First-principles data

r2SCAN+D4 gives rhombohedral Hf2NbHS6 [#160] (remark: or more) an electron mass in the heaviest direction of 50 mₑ and a hole mass in the heaviest direction of 50 mₑ.
a calculation of effective masses (r2SCAN on HSE06+D3's structure, without spin-orbit coupling) gives Hf3Se2S7 [P-1] (remark: or more) an electron mass in the heaviest direction of 50 mₑ.
r2SCAN predicts that orthorhombic KBa2Ta3O10 [#38] (remark: or more) has an electron mass in the heaviest direction of 50 mₑ and a hole mass in the heaviest direction of 50 mₑ.
r2SCAN+rVV10 gives orthorhombic Li3BiS3 [#31] (remark: or more) an electron mass in the heaviest direction of 50 mₑ.
r2SCAN predicts that monoclinic Mg4ScPS4 [#6] (remark: or more) has an electron mass in the heaviest direction of 50 mₑ.
r2SCAN+rVV10 predicts that monoclinic MoO2Br2 [#9] (remark: or more) has an electron mass in the heaviest direction of 50 mₑ.
r2SCAN+rVV10 gives monoclinic VOBrCl [#5] (remark: or more) an electron mass in the heaviest direction of 50 mₑ and a hole mass in the heaviest direction of 50 mₑ.
r2SCAN+rVV10 predicts that MgMnI4 [R-3m] (remark: or more) has an electron mass in the heaviest direction of 50 mₑ and a hole mass in the heaviest direction of 50 mₑ.
r2SCAN gives trigonal K2Tl2V2O7 [#164] (remark: or more) an electron mass in the heaviest direction of 50 mₑ.
r2SCAN gives monoclinic AgNO3·H2O [#5] (remark: or more) an electron mass in the heaviest direction of 50 mₑ and a hole mass in the heaviest direction of 50 mₑ.
a calculation of effective masses (r2SCAN on HSE06's structure, without spin-orbit coupling) predicts that tetragonal PbTiO3 [P4mm] (remark: or more) has an electron mass in the heaviest direction of 50 mₑ.
r2SCAN predicts that KPb2Ta3O10 [P4/mmm] (remark: or more) has an electron mass in the heaviest direction of 50 mₑ and a hole mass in the heaviest direction of 50 mₑ.